Calculations on Si₂GeSn [Cm] ([010], [100] shear strain component = +3.6%) with PET-OMat-S (machine-learned potential) yield a ΔE vs. the undeformed cell of 3.304 meV/atom and a stress in shear of 1.206 GPa. With DFT-r2SCAN, we obtain for SnSi₂ [I4̄m2] (-1.6% isotropic strain within the (110) plane) a ΔE vs. the undeformed cell of 5.346 meV/atom and an average in-plane stress (tensile positive) of -2.209 GPa. Calculations on VHfCN [R3m] (-1.5% (0001) biaxial strain, out-of-plane dimension fixed) with SevenNet-l3i5 (machine-learned potential) yield a ΔE vs. the undeformed cell of 11.06 meV/atom and an average in-plane stress (tensile positive) of -11.59 GPa. Calculations on tetragonal BiOCl [P4/nmm] (-1% uniaxial strain along [001]) with PBE+D3(BJ) yield a ΔE vs. the undeformed cell of 0.362 meV/atom and a longitudinal stress in uniaxial tension (+) or compression (−) of -0.431 GPa.